LAK with a full core hole on r2SCAN geometries run on melt-quenched amorphous InGaZnO4 (quench rate 270 K/ps), O atom (of a hydroxyl; neighbours Zn at 2.03 Å (which has 4 O), Zn at 2.07 Å (4 O), In at 2.33 Å (6 O); H at 0.965 Å; 0.97 Å from the defect) at interstitial H (charge +1; as a hydroxyl; nearest metals Zn at 2.6 Å, Zn at 2.6 Å, Zn at 2.7 Å, In at 2.9 Å and Ga at 3.1 Å), broadened by 1 eV, energy scale aligned to the experimental peak of ZnO (remark: such values missed their lab check; a learned potential made the glass) finished: O K-edge onset energy (σ = 0.25 Mb) = 532.92 eV, spectral centroid Ec of the oxygen K-edge absorption in the range 528 to 548 eV = 539.24 eV, photon energy of the 1st of 3 absorption maxima at the oxygen K edge = 536.3 eV, O K-edge photoabsorption peak location (no. 2 of 3) = 541.2 eV, position of the 3rd of 3 oxygen K-edge X-ray absorption peaks = 544.9 eV
r2SCAN with half a core hole run on amorphous In-Ga-Zn-O (In:Ga:Zn = 1:3:6), O atom (neighbours Ga at 1.88 Å (which has 4 O), Zn at 2.06 Å (4 O), Zn at 2.09 Å (4 O), In at 2.17 Å (5 O); 2.38 Å from the defect) at an O vacancy (charge +2; the missing O was bonded to 1 Ga and 3 Zn; nearest metals Zn at 2.2 Å, Ga at 2.3 Å, Zn at 2.5 Å, Zn at 2.6 Å and Ga at 3.1 Å), broadened by 1 eV, energy scale aligned to the experimental peak of ZnO (remark: such values missed their lab check; a learned potential made the glass; includes a lasting rearrangement of the glass) finished: O K-edge onset energy (σ = 0.25 Mb) = 532.17 eV, spectral centroid Ec of the oxygen K-edge absorption in the range 528 to 548 eV = 538.80 eV, photon energy of the 1st of 4 absorption maxima at the oxygen K edge = 534.1 eV, O K-edge photoabsorption peak location (no. 2 of 4) = 537.3 eV, position of the 3rd of 4 oxygen K-edge X-ray absorption peaks = 539.1 eV, position of the 4th of 4 absorption peaks at the O K edge = 545.6 eV
LAK with a full core hole on r2SCAN geometries run on amorphous oxide of In and Zn in the atomic ratio 1:2, O atom (neighbours Zn at 1.97 Å (which has 4 O), In at 2.09 Å (5 O), In at 2.17 Å (6 O), In at 2.28 Å (5 O)), pristine, quenched model 6, 1 eV broadening, energies calibrated against the measured ZnO peak (remark: such values missed their lab check; a learned potential made the glass) finished: O K-edge onset energy (σ = 0.25 Mb) = 531.57 eV, spectral centroid Ec of the oxygen K-edge absorption in the range 528 to 548 eV = 538.50 eV, photon energy of the 1st of 2 absorption maxima at the oxygen K edge = 533.0 eV, O K-edge photoabsorption peak location (no. 2 of 2) = 537.7 eV
r2SCAN with half a core hole run on amorphous oxide of Ga and Zn in the atomic ratio 1:1, O atom (of a hydroxyl; neighbours Ga at 1.86 Å (which has 4 O), Zn at 1.97 Å (4 O); H at 0.986 Å; 0.99 Å from the defect) at interstitial H (charge +1; as a hydroxyl; nearest metals Ga at 2.4 Å, Zn at 2.4 Å, Ga at 2.7 Å, Ga at 2.7 Å and Zn at 2.9 Å), broadened by 1 eV, energy scale aligned to the experimental peak of ZnO (remark: such values missed their lab check; a learned potential made the glass; includes a lasting rearrangement of the glass) finished: O K-edge onset energy (σ = 0.25 Mb) = 534.07 eV, spectral centroid Ec of the oxygen K-edge absorption in the range 528 to 548 eV = 540.53 eV, O K-edge absorption peak energy (single peak) = 540.4 eV
LAK with a full core hole on r2SCAN geometries run on amorphous In-Zn oxide (In:Zn = 1:3), O atom (neighbours Zn at 1.89 Å (which has 3 O), Zn at 2.07 Å (4 O), In at 2.17 Å (6 O), In at 2.26 Å (5 O); 2.56 Å from the defect) at an O vacancy (charge +2; the missing O was bonded to 1 In and 3 Zn; nearest metals Zn at 2.2 Å, Zn at 2.2 Å, In at 2.6 Å, Zn at 2.6 Å and Zn at 3.5 Å), 1 eV broadening, energy scale calibrated to ZnO's measured peak (remark: such values missed their lab check; a learned potential made the glass) finished: O K-edge onset energy (σ = 0.25 Mb) = 531.51 eV, spectral centroid Ec of the oxygen K-edge absorption in the range 528 to 548 eV = 538.30 eV, photon energy of the 1st of 3 absorption maxima at the oxygen K edge = 534.0 eV, O K-edge photoabsorption peak location (no. 2 of 3) = 538.2 eV, position of the 3rd of 3 oxygen K-edge X-ray absorption peaks = 543.9 eV